When a C atom (bonded to 4 Si at 1.86 to 1.92 Å; 2.4 Å from the defect's centre; 3.3 Å into the 4H-SiC from the interface at the C face (000-1) of 4H-SiC) at interstitial H (charge -1; 2.1 Å into the 4H-SiC from the interface at the C face (000-1) of 4H-SiC) in a stack of nitrogen-containing SiO2 on the ±(0001) surfaces of 4H-SiC is calculated with HSE06 ΔSCF (remark: atoms' shifts narrowly missed their lab check; one small model of the interface), the defect-induced shift in the C 1s binding energy of the same atom is -0.72 eV.

When the reaction [Pt(C2H3N3)(H2O)3]²⁺ + C2H3N3 ⇌ [Pt(C2H3N3)2(H2O)2]²⁺ + H2O in aqueous solution (ligand, in any protonation state: 1,2,4-triazole) is calculated with LC-ωPBE-D3(BJ)/SMD//B3LYP-D4 with no outer waters (remark: the same calculation in ωB97M-V/SMD missed its lab check; the method's mean absolute error on like measurements is 10.4 log units), the log K for binding at 25 °C is 13.1.